DFT results

## CrRh4 (I4/m), -1% uniaxial strain along [100]
DFT-PBEsol results
mean atomic volume: 13.1 Å³ per atom

## AlBN2 (Cm), -0.5% biaxial strain in the (010) plane
r²SCAN+rVV10 results
mean atomic volume: 8.5 Å³ per atom

## Al5NP4 (Imm2)
PET-MAD-S 1.6 (machine-learned potential) results
mean atomic volume: 18.1 Å³ per atom

## TaNb3B2C2 (Cm)
PET-OMat-S (machine-learned potential) results
mean atomic volume: 11.1 Å³ per atom

## PbBrI (R-3m), at 1 GPa
SevenNet-0+D3(BJ) (machine-learned potential) results
mean atomic volume: 36.4 Å³ per atom

## TlPd5As (P4/mmm)
optB86b-vdW results
mean atomic volume: 16.5 Å³ per atom

## RbTaSCl4 (C2)
r²SCAN+D3(BJ) results
mean atomic volume: 27.4 Å³ per atom

## Ta3Cu2 (I4/mmm), at 4 GPa
DFT-r2SCAN results
mean atomic volume: 15.3 Å³ per atom